Calculated properties

| crystal | system | functional | remark | result |
|---|---|---|---|---|
| RuCpEt(CO)2 adsorbed on bare θ-TaN(0001), ending in Ta | coverage 1.12 per nm², reacted: split into RuC7H5O2 (on Ta) and C2H5 (on Ta), 1 Ru-C bond opened | vdW-DF2 | the same calculation in r2SCAN+rVV10 missed its lab check; the surface is metastable, as it has a lower form; other products may be lower | energy of reactive adsorption from the gas phase, negative for exothermic adsorption -5.10 eV |
| gas-phase dissociative electron attachment e⁻ + SnH2(NMe2) → SnH(NMe2)⁻ + H | - | r2SCAN-D4//ωB97X-D3(BJ) | not checked against measurements | thermochemical onset at 0 K 0.89 eV |
| gas-phase dissociation Ir(Me-amd)(CO)2⁺ → Ir(Me-amd)(CO) + CO⁺ | Me-amd: N,N'-dimethylacetamidinato | ωB97M-V//ωB97X-D3(BJ) | not checked against measurements | 0 K dissociation energy 9.66 eV |
| melt-quenched amorphous InGaZnO<sub>4</sub> (quench rate 270 K/ps) | Zn atom (with a share of the trapped electrons; neighbours O at 1.84 and 1.98 Å; nearest metal Ga at 2.45 Å; 1.33 Å from the defect) at an O vacancy (charge 0; the missing O was bonded to 1 In, 1 Ga and 1 Zn; nearest metals Zn at 1.3 Å, Ga at 2.0 Å, In at 2.4 Å, Ga at 3.2 Å and Ga at 3.5 Å) | HSE06 ΔSCF on r2SCAN geometries | not checked against measurements; a learned potential made the glass | Zn 2p XPS binding energy shift vs. the mean over Zn atoms in the defect-free film 0.24 eV |